| Crystal | Space group | System | Functional | Result |
|---|---|---|---|---|
| Fe | Im$\bar{3}$m, no. 229 | N on an interstitial site at the 1/2⟨111⟩ dislocation of screw character, b = 1/2⟨111⟩, line direction ⟨111⟩, defect spacing of 7.4 Å along the line | RPBE | distance between N and its closest neighboring atom at the core 1.83 Å; Löwdin charge on N at the dislocation core -0.88 e; separation between the most favourable binding site and the centre of the dislocation core 3.1 Å; excess Voronoi cell volume at its preferred segregation site in the solute-free core 2.6 % |
| Mo | Im$\bar{3}$m, no. 229 | interstitial nitrogen atom at the 71° 1/2⟨111⟩ dislocation (mixed character), slip vector 1/2⟨111⟩ on (110), line sense along ⟨111⟩, one defect per 8.1 Å of dislocation length | DFT (PBEsol) | distance between N and its closest neighboring atom at the core 2.03 Å; Löwdin charge on N at the dislocation core -0.64 e; separation between the most favourable binding site and the centre of the dislocation core 2.6 Å; excess Voronoi cell volume at its preferred segregation site in the solute-free core 9.2 % |
| Ru | P6$_{3}$/mmc, no. 194 | N interstitial at a prismatic ⟨a⟩ edge dislocation, slip vector 1/3⟨11-20⟩, slip plane (1$\bar{1}$00), dislocation line parallel to [0001], linear defect density 1 per 8.5 Å | DFT (PBEsol) | nearest-neighbor distance of N in the bulk 1.99 Å; Löwdin charge of N in the bulk -0.60 e |
| Co | P63/mmc | interstitial N at the prismatic ⟨a⟩ edge dislocation, Burgers vector 1/3⟨11-20⟩, line along [0001], glide plane (1-100), one defect per 8.2 Å of line | RPBE | distance between N and its closest neighboring atom at the core 1.85 Å; Löwdin charge on N at the dislocation core -0.98 e; local magnetic moment of N at the dislocation core (Hirshfeld partitioning) 0.02 μB; separation between the most favourable binding site and the centre of the dislocation core 2.6 Å; excess Voronoi cell volume at its preferred segregation site in the solute-free core 8.2 % |